Calculated properties

Crystal & Space group & Case & Functional & Remark & Result \\
\hline
Si2N2O & Cmc21 & vacancy of N next to a vacancy of Si, charge +1, spin 1, about C1 symmetry, nucleus: Si with 2 O at 1.63 to 1.64 Å and 2 N at 1.72 to 1.93 Å, part of the defect, 3.31 Å from the atom with the most spin & HSE06 & - & net unpaired spin inside the atomic Voronoi polyhedron 0.016 electrons; PAW-sphere s spin population of the atom 0.002 electrons; integrated p spin density inside the atomic PAW sphere 0.005 electrons; d-orbital spin population in the atom's PAW sphere 0.003 electrons \\
3C-SiC & - & silicon–carbon divacancy ($\mathrm{v_{Si}}$–$\mathrm{v_{C}}$), 3C polytype, charge 0, spin 1, about C3v symmetry, nucleus: Si with 4 C at 1.88 to 1.89 Å, 4.72 Å from the atom with the most spin, mean of 3 alike & DD-PBE0 on HSE06 geometries & - & net unpaired spin inside the atomic Voronoi polyhedron -0.001 electrons \\
diamond cubic Si & Fd$\bar{3}$m & H-vacancy pair ($\mathrm{H_{i}}$–$\mathrm{v_{Si}}$), charge 0, spin 1/2, about Cs symmetry, nucleus: Si with 3 Si at 2.34 Å, with the most spin & PBEsol on HSE06 geometries & - & net unpaired spin inside the atomic Voronoi polyhedron 0.394 electrons \\
α-quartz SiO$_{2}$ & - & Cu-B pair ($\mathrm{Cu_{i}}$–$\mathrm{B_{Si}}$), charge +1, spin 1/2, about C1 symmetry, nucleus: Cu with 3 O at 1.84 to 2.00 Å and 1 B at 2.53 Å, part of the defect and with the most spin & DD-PBE0 on HSE06 geometries & - & net unpaired spin inside the atomic Voronoi polyhedron 0.841 electrons \\
monoclinic HfO$_{2}$ & - & H-Si pair ($\mathrm{H_{i}}$–$\mathrm{Si_{Hf}}$), charge 0, spin 1/2, about C1 symmetry, nucleus: Hf with 7 O at 2.04 to 2.24 Å, 3.37 Å from the atom with the most spin & r²SCAN on HSE06 geometries & this charge is never the stable one & net unpaired spin inside the atomic Voronoi polyhedron 0.007 electrons \\
baddeleyite (ZrO$_{2}$) & - & Fe substituting for Zr, charge +1, spin 5/2, about C1 symmetry, nucleus: Fe with 6 O at 1.80 to 2.22 Å, part of the defect and with the most spin & HSE06 & - & net unpaired spin inside the atomic Voronoi polyhedron 3.674 electrons; PAW-sphere s spin population of the atom 0.024 electrons; integrated p spin density inside the atomic PAW sphere 0.026 electrons; d-orbital spin population in the atom's PAW sphere 3.590 electrons \\
wurtzite AlN & P6$_{3}$mc & C interstitial, charge +3, spin 1/2, about C3v symmetry, nucleus: Al with 4 N at 1.81 to 1.94 Å and 1 C at 2.24 Å, 2.24 Å from the atom with the most spin, mean of 3 alike & HSE06 & this charge is never the stable one; a lower, rearranged state exists & net unpaired spin inside the atomic Voronoi polyhedron 0.006 electrons; integrated p spin density inside the atomic PAW sphere -0.002 electrons; d-orbital spin population in the atom's PAW sphere 0.003 electrons \\
zinc blende GaP & F$\bar{4}$3m & P vacancy defect, charge +2, spin 1/2, about C3v symmetry, nucleus: Ga with 4 P at 2.35 to 2.39 Å, 3.66 Å from the atom with the most spin, mean of 3 alike & HSE06 & this charge is never the stable one & net unpaired spin inside the atomic Voronoi polyhedron 0.005 electrons; PAW-sphere s spin population of the atom 0.001 electrons; integrated p spin density inside the atomic PAW sphere 0.003 electrons; d-orbital spin population in the atom's PAW sphere 0.002 electrons \\
zinc blende Si$_{0.5}$Ge$_{0.5}$ & - & Si self-interstitial, an ordered alloy, charge +1, spin 1/2, about C1 symmetry, nucleus: Ge with 3 Si at 2.37 to 2.44 Å and 1 Ge at 2.49 Å, 3.5 Å from the atom with the most spin & r²SCAN on HSE06 geometries & this charge is never the stable one; sensitive to the k-mesh & net unpaired spin inside the atomic Voronoi polyhedron 0.110 electrons \\
hexagonal La2O3 & P-3m1 & vacancy of La, charge 0, spin 1/2, about C1 symmetry, nucleus: La with 7 O at 2.28 to 2.81 Å, 4.03 Å from the atom with the most spin & PBEsol on HSE06 geometries & a lower, rearranged state exists; the state is in doubt & net unpaired spin inside the atomic Voronoi polyhedron -0.001 electrons \\
ordered Hf$_{0.5}$Zr$_{0.5}$O$_{2}$ & Pc & Cu substituting for Hf, polar orthorhombic phase, Hf and Zr in alternate (001) planes, charge -1, spin 1, about C1 symmetry, nucleus: Cu with 5 O at 1.93 to 2.09 Å, part of the defect and with the most spin & DD-PBE0 on HSE06 geometries & - & net unpaired spin inside the atomic Voronoi polyhedron 0.999 electrons \\
InGaZnO$_{4}$ & P2/m & Si-Li pair ($\mathrm{Si_{Ga}}$–$\mathrm{Li_{Zn}}$), Ga and Zn ordered in rows, charge +1, spin 1/2, about C1 symmetry, nucleus: Si with 4 O at 1.64 to 1.68 Å, part of the defect, 5.08 Å from the atom with the most spin & DD-PBE0 on HSE06 geometries & - & net unpaired spin inside the atomic Voronoi polyhedron 0.000 electrons \\
HfSiO4 & I41/amd & B on Si's site, charge +1, spin 1, about C2v symmetry, nucleus: Hf with 8 O at 2.11 to 2.28 Å, 3.99 Å from the atom with the most spin & DD-PBE0 on HSE06 geometries & a lower, rearranged state exists & net unpaired spin inside the atomic Voronoi polyhedron 0.002 electrons \\
beta-Si3N4 & P63/m & S on N's site, charge -2, spin 1/2, on the N site with 3 Si at a mean 1.74 Å, about C1 symmetry, nucleus: Si with 4 N at 1.71 to 1.75 Å, 3.04 Å from the atom with the most spin & DD-PBE0 on HSE06 geometries & this charge is never the stable one & net unpaired spin inside the atomic Voronoi polyhedron 0.018 electrons \\
α-Al$_{2}$O$_{3}$ & R$\bar{3}$c & C substituting for Al, charge +3, spin 1, about C1 symmetry, nucleus: C with 3 O at 1.29 to 1.30 Å, part of the defect, 2.84 Å from the atom with the most spin & r²SCAN on HSE06 geometries & - & net unpaired spin inside the atomic Voronoi polyhedron 0.001 electrons \\
zinc blende GaAs & F$\bar{4}$3m & Ga on the As site, charge -1, spin 1/2, about C3v symmetry, nucleus: As with 4 Ga at 2.45 Å, 7.96 Å from the atom with the most spin, mean of 3 alike & PBEsol on HSE06 geometries & - & net unpaired spin inside the atomic Voronoi polyhedron 0.010 electrons \\
wurtzite GaN & P6$_{3}$mc & Cu substituting for Ga, charge +1, spin 3/2, about C3v symmetry, nucleus: Cu with 4 N at 1.96 Å, part of the defect and with the most spin & HSE06 & - & net unpaired spin inside the atomic Voronoi polyhedron 0.846 electrons; PAW-sphere s spin population of the atom -0.020 electrons; integrated p spin density inside the atomic PAW sphere 0.056 electrons; d-orbital spin population in the atom's PAW sphere 0.773 electrons \\
tetragonal rutile SnO$_{2}$ & - & Sn vacancy defect, charge -3, spin 1/2, about C1 symmetry, nucleus: Sn with 6 O at 1.93 to 2.12 Å, 2.1 Å from the atom with the most spin & PBEsol on HSE06 geometries & - & net unpaired spin inside the atomic Voronoi polyhedron -0.005 electrons \\